Computed values

sapphire (alumina), Mo_{Al} defect, charge -1, spin 1, about C3 symmetry, nucleus: Al with 6 O at 1.80 to 2.00 Å, 3.29 Å from the atom with the most spin, mean of 3 alike; DD-PBE0 on HSE06 geometries; quadrupole coupling eQVzz/h of ²⁷Al -4.61 MHz; net spin on the atom (in its Voronoi cell) 0.004 electrons